Calculated properties

- Nb_4 on β-Si3N4(10-10) (4.5 NH2 nm⁻² and 4.5 NH nm⁻²), no chemical reaction with the support: DFT-PBEsol (remark: the same calculation in r2SCAN+rVV10 missed its lab check; may include a change of the surface itself; rests on an intact structure that is metastable against reacting with the surface; the flat form isn't level) energy of the heaped or upright form less the flat-lying form -0.41 eV
- reaction Al(CH3)2Cl* → Al(CH3)2* + Cl* on Al-terminated θ-CuAl2(001) precovered with 8.2 Cl per nm², slab area 1.46 × 10⁻¹⁴ cm² per cell: optB88-vdW//rev-vdW-DF2 (remark: the same calculation in rev-vdW-DF2 missed its lab check on clean surfaces' barriers; the surface itself rearranges; the layer rearranges into a higher form than its reference, and a lower one may exist; only an estimate, as no saddle converged) activation barrier from the adsorbed reactant 1.47 eV, energy of the transition state relative to the gas-phase reactant 0.88 eV
- HfSiO4 in I41/amd, P_Si-Ti_Hf complex, charge -1, spin 1, about Cs symmetry, nucleus: P with 4 O at 1.51 to 1.56 Å, part of the defect, 3.17 Å from the atom with the most spin: DD-PBE0 on HSE06 geometries (remark: the isotropic part lacks core polarization) isotropic ³¹P hyperfine coupling a 2.31 MHz, axial ³¹P hyperfine coupling b (A∥ = a + 2b) 0.94 MHz
- zinc-blende InP, N_P-H_i complex, charge 0, spin 1/2, about C3v symmetry, nucleus: In with 1 H at 2.32 Å and 3 P at 2.55 Å, with the most spin: r2SCAN on HSE06 geometries net spin on the atom (in its Voronoi cell) 0.254 electrons
- wurtzite AlN in P63mc, Sc_Al-N_i complex, in the q = -3 charge state: DFT-r2SCAN Bader charge of N (mean over 2 atoms 2.9 Å from the defect's centre) -2.30 e, Bader charge of Al (one atom 3.0 Å from the defect's centre) 2.42 e, Bader charge of N (one atom 3.0 Å from the defect's centre) -2.36 e, Bader charge of Al (one atom 3.3 Å from the defect's centre) 2.40 e, Bader charge of N (mean over 2 atoms 3.4 Å from the defect's centre) -2.39 e, Bader charge of Al (mean over 2 atoms 3.5 Å from the defect's centre) 2.39 e
- hydroxylated monoclinic HfO2(-111) surface (terminal OH 2.3 nm⁻², bridging OH 2.3 nm⁻²) after adding HF at 6.1 nm⁻², recoil ejection of H2O from the surface, 1.31 nm² cell at 0 K, H2O (no covalent bonds to the surface, O highest) kicked as a whole along the outward normal: r2SCAN molecular dynamics (remark: not checked against measurements; may be off, as the trajectory didn't conserve energy well; the threshold for a recoil of one of its atoms alone could be quite different) threshold recoil energy 0.861 eV, ratio of the threshold recoil energy to the frozen-atom removal energy 0.94
- alpha-quartz SiO2 in P3221, B_Si-P_Si complex, total spin moment of 0 μB in the 0 charge state and 1 μB in the -1 charge state, with a metastable structure in the 0 charge state: DFT-r2SCAN (remark: one charge is never the lowest (negative U); this method missed its lab check) transition level above valence band (0/-1) 6.47 eV, transition level below conduction band (0/-1) 0.13 eV
- *CH3CCHC(CH2)O → *CH2C(O)CHC + *CH3 on the Al-terminated (10-11) facet of Ni2Al3: r2SCAN+rVV10//rev-vdW-DF2 (remark: the same calculation in rev-vdW-DF2 missed its lab check) activation barrier from the adsorbed reactant 0.99 eV
- 4H-SiC in P63mc, Cl_C-Sc_Si complex, minimum-energy configuration at every charge state: DD-r2SCAN (remark: not checked against measurements) lowest principal value of the elastic dipole (positive if it expands the crystal) (charge 0) 17.0 eV, middle principal value of the elastic dipole (positive if it expands the crystal) (charge 0) 36.0 eV, highest principal value of the elastic dipole (positive if it expands the crystal) (charge 0) 39.8 eV
- reaction AlCl3* → AlCl2* + Cl* on Al-terminated RuAl(100) precovered with 1.9 chd per nm², 1.61 nm² cell, chd: 1,3-cyclohexadiene: harmonic transition-state theory on RPBE//rev-vdW-DF2 (remark: the saddle has no imaginary mode on a rigid slab; may be too fast, as any rise to the separated fragments isn't counted) log10 of the forward rate constant in s⁻¹ (200 °C) 7.0, log10 of the forward rate constant in s⁻¹ (300 °C) 8.0, log10 of the forward rate constant in s⁻¹ (400 °C) 8.8, log10 of the reaction probability per collision from the gas (300 °C, if the layer doesn't block it) 0.0
- free-standing ZrO2 slab (parent phase: tetragonal P42/nmc, orientation: (101), cation layers: 6), indexed on a 3.6 × 3.6 × 5.2 Å cell, with 2 H2O taken up on each face, doped with 2 Y for Zr and 1 O vacancy per 45 Å² cell, dopants in the outermost cation layer: r2SCAN+rVV10 (remark: not checked against measurements; sensitive to the arrangement of H; the k-mesh can miss a band edge) ionisation energy (face near the dopants) 5.68 eV, ionisation energy (far face) 6.88 eV, electron affinity (face near the dopants) 1.09 eV, electron affinity (far face) 2.29 eV, calculated band gap (counting any surface states) 4.6 eV
- the aqueous equilibrium [Ru(C2H3N3)(H2O)5]²⁺ + C2H3N3 ⇌ [Ru(C2H3N3)2(H2O)4]²⁺ + H2O, ligand, in any protonation state: 1,2,4-triazole: r2SCAN-D4/SMD//B3LYP-D4 with 12 explicit outer waters (remark: the same calculation in ωB97M-V/SMD missed its lab check; the method's mean absolute error on like measurements is 2.9 log units) log10 of the binding constant at 25 °C 10.7
- pristine m-WO3(001), ordered monolayer of the phosphonic acid C11H23O3P (R-PO(OH)2 → RPO3H* + H*, R = undec-10-enyl, H* on a surface anion), coverage 1.84 molecules nm⁻², 1 per surface cell: rev-vdW-DF2 (remark: this kind of calculation missed its lab check; such changes were mostly too negative; protons moved, so the layer isn't quite the equation's product) change in work function on coating (the step in the vacuum level, with no band bending) -0.99 eV
- [Pt(NO3)(OH)3(H2O)2] species in an aqueous medium, octahedral, singlet, ligand bound by 1 O; ligand, in any protonation state: nitrate: B3LYP-D4/C-PCM with no outer waters highest harmonic wavenumber 3746 cm-1
- O vacancy with added H near the amorphous HfO2/amorphous InGaZnO4 interface, z = 1.1 Å into amorphous HfO2, with z = 0 at interface 1: DFT-HSE06 (remark: one site in one model; one charge is only metastable; the passivant doesn't stay bonded at the defect; includes a wider rearrangement of the stack; its depth differs with its charge; this method missed its lab check) transition level above valence band of amorphous InGaZnO4 (+3/+2) 6.00 eV
- diamond cubic Si, C_Si-N_Si complex, spin state with total moment 1 μB for defect charge 0 and 0 μB for defect charge -1: DFT-HSE06 (remark: such energies were too low in their lab check) vertical emission energy if radiative (electron capture at charge 0) 0.44 eV, vertical photoionization energy (electron release from charge -1) 0.68 eV, vertical emission energy if radiative (hole capture at charge -1) 0.46 eV, vertical photoionization energy (hole release from charge 0) 0.70 eV
- N diffusion along the coherent interface of Ir(111) with Ru(0001), 1:1 coincidence cell, rotation angle 0°, Ru strained by 0.5% and 0.5%: RPBE (remark: the same calculation in r2SCAN missed its lab check; an idealized interface) migration barrier of the interstitial N (along [-101]) 1.52 eV, migration barrier of the interstitial N (along [1-21]) 1.52 eV
- As2Se3 in non-crystalline form, reaction As-As + H2 → As-H + H-As of one molecule with one As-As bond, at one 2.54 Å bond picked for a low product, with the attacked As bonded to 2 Se and 1 As, and the leaving As to 2 Se and 1 As at angles of 84° and 114° to the bond, with the molecule beside it, before it reacts: r2SCAN+rVV10 (remark: a learned potential made the glass) Bader charge of the attacked As 0.32 e, Bader charge of the leaving As 0.35 e, Bader charge of the molecule's attacking H -0.01 e, Bader charge of the transferred H -0.02 e
- amorphous Ga-Zn-O with Ga:Zn = 1:1, O atom (neighbours Ga at 1.91 Å (which has 4 O), Zn at 1.92 Å (4 O), Zn at 1.98 Å (4 O), Zn at 2.17 Å (4 O); 3.84 Å from the defect) at an O vacancy (charge 0; the missing O was bonded to 2 Ga and 1 Zn; nearest metals Ga at 1.5 Å, Ga at 1.7 Å, Ga at 3.5 Å, Ga at 3.6 Å and Zn at 3.6 Å), smeared by 1 eV, energy axis anchored to the peak position measured for ZnO: LAK with a full core hole on r2SCAN geometries (remark: such values missed their lab check; a learned potential made the glass; includes a lasting rearrangement of the glass) onset of the O K-edge absorption (where the cross-section reaches 0.25 Mb) 532.54 eV, centroid of the O K-edge absorption (over 528 to 548 eV) 538.51 eV, peak energy of the O K-edge absorption (1st of 3 peaks) 535.3 eV, peak energy of the O K-edge absorption (2nd of 3 peaks) 537.6 eV, peak energy of the O K-edge absorption (3rd of 3 peaks) 542.7 eV
- nitrogen on the oxygen site near the interface of a-Al2O3 on a-InGaZnO4, z = 2.7 Å into amorphous InGaZnO4, with z = 0 at interface 2: HISS (remark: one site in one model; a metastable level in HSE06; the glass itself may hold the carrier; the defect moves or rebonds away from this site; a nearby site is lower; a lower state of another sort isn't counted; includes a wider rearrangement of the stack; an unsure charge correction; the same calculation in HSE06 missed its lab check) transition level above valence band of amorphous InGaZnO4 (+4/+3) 3.50 eV
- C in Fd-3m, O_C-S_C complex, charge +1, spin 1/2, about Cs symmetry, nucleus: O with 2 C at 1.39 Å, part of the defect, 2.02 Å from the atom with the most spin: DFT-HSE06 principal ¹⁷O hyperfine value (smallest in size) -141 MHz, principal ¹⁷O hyperfine value (middle in size) -142 MHz, principal ¹⁷O hyperfine value (largest in size) -179 MHz, core-polarization part of the isotropic ¹⁷O hyperfine coupling 7.38 MHz
- InP cluster model In(OH)2(H2O)-PH2 in the intermediate state of its In–P bond-breaking reaction with OH⁻ in water, 1 further explicit water, etchant at 1 mol/L, hydrolysis; at this point: with the bond broken and no new group other than water on the metal: B3LYP-D4/C-PCM In-P distance (bond to the leaving group) 4.447 Å
- additional N atom in a-Al60Ti40, single periodic cell, energetically preferred site, surrounded by Ti at 1.94, 1.98, 2.11, 2.12, 2.14 Å, static energies without ZPE: RPBE on rescaled r2SCAN geometries (remark: not checked against measurements; a learned potential made the glass) solution energy at the most stable site (per atom, from N2 gas) -2.31 eV
- an N dangling bond (backed by two Si and one Ga) with added F near the interface of Si3N4 on the polar faces of Al0.25Ga0.75N, 1.1 Å into the amorphous Si3N4 from interface 1, the metal face, (0001), of Al0.25Ga0.75N against Si3N4: HISS (remark: one site in one model; the site was built around H, so may be tight; a lower structure may be missing; the passivant doesn't stay bonded at the defect; the defect moves or rebonds away from this site; not checked against measurements) passivation reaction energy (negative if exothermic) exchanging atoms with F2 molecules (Fermi level at mid-gap of Al0.25Ga0.75N) -0.54 eV, passivation reaction energy (negative if exothermic) from HF, releasing 1/2 H2 (Fermi level at mid-gap of Al0.25Ga0.75N) 2.50 eV
- Ge(110), with one H on each top Ge atom, etch step (*Ge)(*GeH)GeBr2 + Br(g) → (*Ge)GeBr3 + *GeH• (Br• breaking the Ge-Ge chain bond; once the site has reacted with 1 HBr), 1.36 nm² cell: r2SCAN+rVV10 (remark: not checked against measurements; other bonds change too; without the halogen atom's spin-orbit coupling) reaction energy (from the separated reactants to the product) -1.69 eV
- carbon on the oxygen site with added hydrogen near the interface of a-Al2O3 on a-InGa3Zn2O8, z = 1.8 Å into amorphous InGa3Zn2O8, with z = 0 at interface 1: DFT-HSE06 (remark: one site in one model; includes a wider rearrangement of the stack; an unsure charge correction; its depth differs with its charge; the passivant doesn't stay bonded at the defect; not checked against measurements) passivation reaction energy (negative if exothermic) exchanging atoms with H2 molecules (Fermi level at mid-gap of amorphous InGa3Zn2O8) -1.13 eV
- Ir(111), with a quarter layer of O in fcc hollows (2×2), Cl atom (in ClSn; bonded to Sn) of reacted SnCl4 (split into ClSn (on Ir) and 3 × Cl (on Ir)), coverage 0.98 per nm²: r2SCAN+rVV10 (remark: other products may be lower) bond length Cl-Sn 2.31 Å, height above the adsorbate-free surface's top heavy atom 3.3 Å
- (010)-oriented monoclinic ZrO2 between two (001)-oriented TiN electrodes with O added at an areal density of 5.5 nm⁻², N atom (bonded to 1 N at 1.36 Å and 3 Ti at 2.03 to 2.04 Å; bonded to the added N; in the electrode's outer plane) at N on O's site (0.7 Å outside the electrode's outer plane) in a stack: PBEsol ΔSCF on r2SCAN geometries (remark: atoms' shifts narrowly missed their lab check; one small model of the interface; includes a wider rearrangement of the stack; atoms move off their sites) core-level N 1s binding energy (from the Fermi level, calibrated to one measured line) 397.48 eV, core-level N 1s binding-energy shift (relative to the mean line inside the electrode without the defect) 0.08 eV, initial-state part of the N 1s shift (relative to the mean line inside the electrode without the defect) -0.14 eV, final-state (screening) part of the N 1s shift (relative to the mean line inside the electrode without the defect) 0.22 eV
- ZrSSe (S/Zr/Se, bottom to top) atop monolayer SnSe2, AbC AcB stacking, anion positions in capital letters, lowest plane first, strained to remove the lattice mismatch: optB86b-vdW (remark: not checked against measurements) electrostatic potential step (vacuum above minus below) -86.5 mV, interlayer shear mode of rigid layers 12.5 cm-1, interlayer breathing mode of rigid layers 29.9 cm-1
- am-Ga2O3, Ga atom (bonded to 5 O; 2.82 Å from the defect) at an O vacancy (charge +2; the missing O was bonded to 3 Ga; nearest metals Ga at 1.7 Å, Ga at 2.1 Å, Ga at 2.8 Å, Ga at 3.1 Å and Ga at 3.6 Å): DFT-r2SCAN (remark: not checked against measurements; a learned potential made the glass; includes a lasting rearrangement of the glass; without the cell's charged background, about 0.2 eV higher per unit of positive charge; with the core hole its sign may differ) initial-state Ga 1s binding-energy shift (relative to its element's mean in the defect-free film) 0.02 eV, initial-state Ga 1s binding-energy shift (relative to the same atom without the defect) 0.28 eV
- gaseous Fe(C2Me2)(CO)4, name: (2-butyne)tetracarbonyliron: G0W0@ωB97X-D3(BJ)//ωB97X-D3(BJ) (remark: not checked against measurements) binding energy of occupied level 13 (counted from the highest, with levels of like energy grouped) 15.4 eV, binding energy of occupied level 14 (counted from the highest, with levels of like energy grouped) 16.0 eV, binding energy of occupied level 15 (counted from the highest, with levels of like energy grouped) 16.1 eV, binding energy of occupied level 16 (counted from the highest, with levels of like energy grouped) 16.4 eV, binding energy of occupied level 17 (counted from the highest, with levels of like energy grouped) 16.7 eV, binding energy of occupied level 18 (counted from the highest, with levels of like energy grouped) 18.6 eV
- subsurface interstitial N under the Mo/Si-terminated tetragonal MoSi2(110) surface, adsorbate density 5.6 N nm⁻² (3/cell), lowest-energy subsurface position of the weakest-bound atom for depths down to 2.15 Å, remaining adsorbates on the surface: rev-vdW-DF2 (remark: metastable, as a structure with another adatom moved lies lower) vibrational frequency of N in the fixed host (lowest of three modes) 397 cm⁻¹, vibrational frequency of N in the fixed host (middle of three modes) 455 cm⁻¹, vibrational frequency of N in the fixed host (highest of three modes) 628 cm⁻¹